Q: What does transition-state theory on rev-vdW-DF2//r²SCAN+rVV10 give for the etch step (*N)2SiF2 + HF(g) → (*N)SiF3 + *NH (HF breaking the Si-N back bond; once the site has reacted with 1 HF) on amorphous Si3N4 with 4.3 NH2 and 4.3 NH per nm² (at the Si that starts bonded to F at 1.59, F at 1.60, N at 1.72 and N at 1.73 Å, whose 1.72 Å bond breaks, 1.16 nm² cell) (remark: r2SCAN+rVV10 missed its lab check on barriers; its edge-sharing tetrahedra may be unusually reactive; one patch of a glass that a learned potential made; one site of one small amorphous model; the surface is metastable, as it has a lower form)?
A: The decadic logarithm of the barrier-crossing frequency per vacant site in s⁻¹ from the gas at 1 Torr and 250 °C is -2.8, the decadic logarithm of the barrier-crossing frequency per vacant site in s⁻¹ from the gas at 1 Torr and 600 °C is -0.6, the decadic logarithm of the barrier-crossing rate constant in s⁻¹ from the adsorbed state at 25 °C is -8.9, the decadic logarithm of the barrier-crossing rate constant in s⁻¹ from the adsorbed state at 250 °C is 0.3 and the decadic logarithm of the barrier-crossing rate constant in s⁻¹ from the adsorbed state at 600 °C is 5.2.

Task: estimate the rev-vdW-DF2//r²SCAN+rVV10 result for the reaction NH3(g) + CH3* → NH2* + CH4(g) (exchange with a surface group; the molecule's H atom bonds to the surface group's C atom, and the rest of the molecule stays on the surface) at a surface Ga atom on −1.5% in-plane-strained GaN(0001) surface covered with H apart from the reacting site (θ_H = 0.75 ML, neighbouring Ga site occupied by H, cell area 1.02 nm²) (remark: not checked against measurements; includes a rearrangement after desorption).
Answer: product desorption energy -0.25 eV

Q: What does rev-vdW-DF2 give for a MgCl2-on-SnS2 parallel bilayer in AbC CaB stacking (sites lettered from the bottom, anions in capitals) (stacking order: bottom → top, anions: uppercase, in-plane lattices: strained to match) (remark: not checked against measurements)?
A: The relative stacking energy (AbC AbC taken as zero) is 53.50 meV per unit cell, the distance from the top atomic plane of the lower layer to the bottom atomic plane of the upper layer is 3.663 Å and the electrostatic potential offset between vacuum plateaus (top minus bottom) is 53.0 mV.

Q: What does DFT-HSE06 give for an O vacancy with added H near the interface of amorphous La2O3 on amorphous SiO2 (6.0 Å into the amorphous SiO2 from interface 1) (remark: one site in one model; the passivant doesn't stay bonded at the defect; its depth differs with its charge)?
A: The total spin moment in charge state +3 is 0.00 μ_B, the H–O bond length, the shortest bond of the H atom, in charge state +3 is 0.964 Å and the IAO charge of the H atom, charge state +3 is 0.41 e.

Task: estimate the PBE0-D3(BJ)//ωB97X-D3(BJ) result for the gas-phase protolysis Co(EtCp)2 + HI → Co(EtCp)I + EtCpH (EtCpH: 1-ethylcyclopentadiene) (remark: the same calculation in ωB97M-V missed its lab check on activation energies).
Answer: enthalpic barrier on the quartet potential energy surface at 298 K with respect to infinitely separated reactants 42.0 kJ/mol

Task: estimate the harmonic transition-state theory on optB88-vdW//rev-vdW-DF2 result for the reaction Ir(C2H4)2(Cp)* → Ir(cyclo[CCHCHCHCH])(C2H4)2* + H* on Ir(111) precovered with 1.2 (Cp) per nm² (supercell area of 1.61 nm²) (remark: the same calculation in rev-vdW-DF2 missed its lab check on clean surfaces' barriers; any barrier to entering the layer is left out; may be too fast, as any rise to the separated fragments isn't counted).
Answer: log10 of the reactive sticking probability at 300 °C, assuming no blocking by the layer 0.0

Task: estimate the rev-vdW-DF2 result for Al(C2H5)3 adsorbed on Al/Ni-terminated NiAl(110) precovered with 2.4 acac per nm² (1.64 nm² cell, acac: acetylacetonate) (remark: a rough estimate, and no saddle; the path's top lies elsewhere).
Answer: energy barrier for the molecule to penetrate the adlayer, relative to the gas phase 0.51 eV

Task: estimate the HSE06 ΔSCF on r²SCAN geometries result for a Ga atom (with a share of the trapped electrons; neighbours O at 1.88, 1.93, 2.01 and 2.31 Å; nearest metal Ga at 2.45 Å; 2.81 Å from the defect) at an O vacancy holding one H (charge -1; as H on metal; the missing O was bonded to 2 In and 2 Ga; nearest metals Ga at 2.3 Å, In at 2.3 Å, Ga at 2.5 Å, In at 2.7 Å and Ga at 2.8 Å) in a-InGaO (In:Ga = 1:1) (remark: not checked against measurements; a learned potential made the glass; it may ionize in a larger cell; metals trap two of the electrons, and in HSE06 such forms are almost never as stable as charge +1; without the cell's charged background, about 0.2 eV higher per unit of positive charge).
Answer: Ga 2p core-level shift (CLS) from the mean Ga binding energy in the pristine film -1.33 eV

Q: What does r²SCAN+rVV10 give for the ligand transfer F* + Al(CH3)3 → CH3* + AlF(CH3)2, which hands CH3 to a top Zr atom (originally bonded to 6 F; already with 1 CH3 in place of as many F) on β-ZrF4 (100) surface (1.54 nm² supercell) (remark: not checked against measurements)?
A: The ΔE_ads before reaction (negative if bound) is -1.16 eV, the energy of the adsorbed product state with respect to the separated reactants is -0.75 eV and the ΔE_rxn (separated reactants → separated products, lowest-energy surface configuration found) is 0.45 eV.

Q: What does HSE06 on r²SCAN geometries give for an In atom (bonded to 6 O; 3.59 Å from the defect) at an O vacancy holding one H (charge +1; as H on metal; the missing O was bonded to 2 In and 1 Ga; nearest metals Ga at 1.8 Å, In at 2.2 Å, In at 2.3 Å, In at 3.6 Å and Ga at 3.7 Å) in amorphous indium gallium zinc oxide with an atomic ratio of In:Ga:Zn = 3:2:1 (remark: such values missed their lab check, which had only other elements; a learned potential made the glass)?
A: The ¹¹⁵In C_Q is -221 MHz.

Task: estimate the r²SCAN with HSE06 band edges result for an antimony substitutional on phosphorus in cubic ordered In0.25Al0.75P (P-43m) (atomically ordered alloy) (remark: the host's gap may be too narrow).
Answer: trap level Et − Ev (0/+1) 0.19 eV and trap depth Ec − Et (0/+1) 2.21 eV

Task: estimate the PBEsol on HSE06 geometries result for a manganese substitutional on titanium in rutile (titanium(IV) oxide) (charge +1, spin 2, about C1 symmetry, nucleus: Mn with 6 O at 1.86 to 1.96 Å, part of the defect and with the most spin) (remark: not checked against measurements; a lower, rearranged state exists).
Answer: CQ(⁵⁵Mn) -1.95 MHz

Task: estimate the HISS + one-dimensional multiphonon theory with HSE06 coupling result for a nitrogen interstitial defect in m-zirconium(IV) oxide (μ_tot(q = +1) = 0 μB, μ_tot(q = 0) = 1 μB, q = +1 in a metastable atomic configuration) (remark: a lower electronic state was found; one charge is never the lowest (negative U); the carrier changes its orbital on the way; one vibration describes it poorly; the host also self-traps holes; such values missed their lab check badly, and real capture can be far faster).
Answer: direct non-radiative multiphonon capture cross-section for holes at 300 K, defect initially in charge state 0 7.2e-19 cm²

Q: What does r²SCAN+rVV10 give for an F atom (bonded to C; one of 2 alike) of intact adsorbed CF2 on bare Al(111) (coverage 0.91 per nm²) (remark: at best metastable, as a reacted form is lower)?
A: The internuclear distance of the fluorine-carbon bond is 1.38 Å and the height z (z = 0 at the top heavy atom of the adsorbate-free surface) is 2.7 Å.

Task: estimate the DFT-HSE06 result for gold diffusing interstitially in zinc blende aluminium arsenide (path: the lowest for long-range travel, charge +1) (remark: a rival form or path lies close; not checked against measurements).
Answer: activation volume for migration (positive when the barrier increases with pressure) -3.5 Å3, ∂Em/∂ε_biax in the (001) plane, tensile strain positive 17 meV/%, minimum strain derivative of the migration barrier over orientations, uniaxial stress along [110] (tensile strain positive) 6 meV/% and maximum strain derivative of the migration barrier over orientations, uniaxial stress along [110] (tensile strain positive) 11 meV/%

Q: What does DFT-r2SCAN give for non-polar orthorhombic HfO2 (space group Pbcn) co-doped with 6.25 cat.% Sr and 6.25 cat.% Mo (no applied stress, one SQS realization with cell contents Hf28Sr2Mo2O64) (remark: not checked against measurements)?
A: The total energy difference with respect to the polar Pca2_1 polymorph is -2.3 meV per formula unit.